| Compound | Space group | System | lab value | Method | Result |
|---|---|---|---|---|---|
| hexagonal SbNbC₂ | P6₃mc | - | - | r²SCAN+D3(BJ) | unit cell dimension a 3.380 Å; cell length c 14.80 Å; crystal density 5.413 g/cm³; mean nearest-neighbour (NN) spacing 2.097 Å; Nb–neighbour distance averaged over the 4 closest atoms 2.048 Å |
| vanadium disulfide | - | free-standing 2D crystal, two layers, turned 180°, S over S | - | PBE+D3(BJ) | unit cell dimension a 3.137 Å; mean nearest-neighbour (NN) spacing 2.344 Å; thickness between the outermost atoms 9.300 Å; center-to-center interlayer distance 6.313 Å |
| SbGaSe₂S | - | free-standing 2D crystal, two layers, parallel, Se over Se | - | PBE+D3(BJ) | unit cell dimension a 3.827 Å; mean nearest-neighbour (NN) spacing 2.626 Å; thickness between the outermost atoms 15.38 Å; center-to-center interlayer distance 9.069 Å |
| orthorhombic Nb₂AsP | Imm2 | - | - | GGA-PBE | unit cell dimension a 3.384 Å; b-axis length 3.432 Å; cell length c 11.59 Å; crystal density 7.197 g/cm³; mean nearest-neighbour (NN) spacing 2.565 Å; Nb–neighbour distance averaged over the 6 closest atoms 2.590 Å |
| Hf₂N₂IBr | - | free-standing 2D crystal, two layers, parallel, I over Hf | - | PBE+D3(BJ) | unit cell dimension a 3.639 Å; mean nearest-neighbour (NN) spacing 2.414 Å; thickness between the outermost atoms 16.81 Å; center-to-center interlayer distance 10.08 Å |
| tetragonal Sn₂GeSiO₈ | I4̄ | - | - | GGA-PBEsol | unit cell dimension a 4.757 Å; cell length c 10.70 Å; crystal density 6.395 g/cm³; mean nearest-neighbour (NN) spacing 1.787 Å; Sn–neighbour distance averaged over the 4 closest atoms 2.095 Å |
| bcc tungsten | - | - | a = 3.165 Å (bcc, 298 K, average of several determinations, X-ray diffraction), density = 19.3 g/cm³ (bcc, wire) | GGA-PBE | unit cell dimension a 3.183 Å; crystal density 18.94 g/cm³; mean nearest-neighbour (NN) spacing 2.756 Å; W–neighbour distance averaged over the 8 closest atoms 2.756 Å |
| tantalum disulfide | - | free-standing 2D crystal, two layers, parallel, S over S | - | PBE+D3(BJ) | unit cell dimension a 3.306 Å; mean nearest-neighbour (NN) spacing 2.469 Å; thickness between the outermost atoms 9.623 Å; center-to-center interlayer distance 6.483 Å |